Computed values

| crystal | symmetry | method | result |
|---|---|---|---|
| Fe2Co3Pd4 | C2/m | hybrid DFT (HSE06) | DOS near EF (about ±0.2 eV) 0.329 states/eV per atom; spin polarization around the Fermi energy -40.42 %; highest spin moment of any atom 3.516 Bohr magnetons |
| LuZnGe | P63/mmc | DFT-PBEsol | DOS near EF (about ±0.2 eV) 0.470 states/eV per atom |